DFT results

HoBi (space group Fm-3m) by r²SCAN+rVV10 => plasma frequency 2.40 eV, rms Fermi velocity 7.63 ×10⁵ m/s, resistivity times mean free path 66.3 ×10⁻¹⁶ Ω m²
Ba4Cu3Ag (space group #25) by r²SCAN => plasma frequency 3.09 eV, rms Fermi velocity 4.15 ×10⁵ m/s, resistivity times mean free path 23.2 ×10⁻¹⁶ Ω m², lowest plasma frequency 2.64 eV, highest plasma frequency 3.50 eV, resistivity times mean free path along best axis 19.2 ×10⁻¹⁶ Ω m²
MnPd4Al3 (space group R-3m) by r²SCAN => plasma frequency 6.35 eV, rms Fermi velocity 8.30 ×10⁵ m/s, resistivity times mean free path 10.6 ×10⁻¹⁶ Ω m², lowest plasma frequency 5.35 eV, highest plasma frequency 6.79 eV, resistivity times mean free path along best axis 9.55 ×10⁻¹⁶ Ω m²
Hf3Cu4Ga4 (space group Immm) by r²SCAN => plasma frequency 3.51 eV, rms Fermi velocity 4.99 ×10⁵ m/s, resistivity times mean free path 21.2 ×10⁻¹⁶ Ω m², lowest plasma frequency 3.21 eV, highest plasma frequency 4.02 eV, resistivity times mean free path along best axis 17.9 ×10⁻¹⁶ Ω m²
PrRuSi (space group P4/nmm) by r²SCAN => plasma frequency 3.62 eV, rms Fermi velocity 4.02 ×10⁵ m/s, resistivity times mean free path 16.1 ×10⁻¹⁶ Ω m², lowest plasma frequency 3.39 eV, highest plasma frequency 4.03 eV, resistivity times mean free path along best axis 12.8 ×10⁻¹⁶ Ω m²
ZnGa8 (space group #139) by r²SCAN => plasma frequency 11.28 eV, rms Fermi velocity 15.1 ×10⁵ m/s, resistivity times mean free path 6.16 ×10⁻¹⁶ Ω m², lowest plasma frequency 10.46 eV, highest plasma frequency 12.76 eV, resistivity times mean free path along best axis 4.90 ×10⁻¹⁶ Ω m²
Sr2Zn5Ga (space group #63) by r²SCAN => plasma frequency 3.40 eV, rms Fermi velocity 4.15 ×10⁵ m/s, resistivity times mean free path 19.2 ×10⁻¹⁶ Ω m², lowest plasma frequency 2.66 eV, highest plasma frequency 3.97 eV, resistivity times mean free path along best axis 14.1 ×10⁻¹⁶ Ω m²
LaPt2ZnGa2 (space group #164) by r²SCAN => plasma frequency 5.22 eV, rms Fermi velocity 6.20 ×10⁵ m/s, resistivity times mean free path 12.7 ×10⁻¹⁶ Ω m², lowest plasma frequency 2.35 eV, highest plasma frequency 6.17 eV, resistivity times mean free path along best axis 9.48 ×10⁻¹⁶ Ω m²
MgGa3 (space group Pm-3m) by r²SCAN => plasma frequency 9.70 eV, rms Fermi velocity 14.0 ×10⁵ m/s, resistivity times mean free path 7.78 ×10⁻¹⁶ Ω m²
Ni2AuZn3 (space group #123) by r²SCAN => plasma frequency 6.35 eV, rms Fermi velocity 7.64 ×10⁵ m/s, resistivity times mean free path 10.2 ×10⁻¹⁶ Ω m², lowest plasma frequency 6.01 eV, highest plasma frequency 6.97 eV, resistivity times mean free path along best axis 9.65 ×10⁻¹⁶ Ω m²
Y3Mg3CuZnGa (space group P-6) by r²SCAN => plasma frequency 3.15 eV, rms Fermi velocity 3.58 ×10⁵ m/s, resistivity times mean free path 18.5 ×10⁻¹⁶ Ω m², lowest plasma frequency 2.60 eV, highest plasma frequency 4.03 eV, resistivity times mean free path along best axis 11.4 ×10⁻¹⁶ Ω m²
NpCoGe2 (space group #63) by r²SCAN => plasma frequency 3.00 eV, rms Fermi velocity 3.26 ×10⁵ m/s, resistivity times mean free path 19.1 ×10⁻¹⁶ Ω m², lowest plasma frequency 1.89 eV, highest plasma frequency 4.03 eV, resistivity times mean free path along best axis 11.1 ×10⁻¹⁶ Ω m²
Ta3Fe2 (space group #123) by r²SCAN => plasma frequency 4.26 eV, rms Fermi velocity 4.12 ×10⁵ m/s, resistivity times mean free path 11.9 ×10⁻¹⁶ Ω m², lowest plasma frequency 2.78 eV, highest plasma frequency 4.83 eV, resistivity times mean free path along best axis 9.34 ×10⁻¹⁶ Ω m²
Ag3ZnAl3 (space group #160) by r²SCAN => plasma frequency 6.58 eV, rms Fermi velocity 11.6 ×10⁵ m/s, resistivity times mean free path 13.8 ×10⁻¹⁶ Ω m², lowest plasma frequency 6.40 eV, highest plasma frequency 6.66 eV, resistivity times mean free path along best axis 13.7 ×10⁻¹⁶ Ω m²
CaMn4In8 (space group #139) by r²SCAN => plasma frequency 4.33 eV, rms Fermi velocity 6.02 ×10⁵ m/s, resistivity times mean free path 17.4 ×10⁻¹⁶ Ω m², lowest plasma frequency 4.21 eV, highest plasma frequency 4.57 eV, resistivity times mean free path along best axis 16.2 ×10⁻¹⁶ Ω m²
NiPt6Cu5 (space group P2/m) by r²SCAN => plasma frequency 5.52 eV, rms Fermi velocity 4.92 ×10⁵ m/s, resistivity times mean free path 9.80 ×10⁻¹⁶ Ω m², lowest plasma frequency 5.04 eV, highest plasma frequency 5.94 eV, resistivity times mean free path along best axis 8.15 ×10⁻¹⁶ Ω m²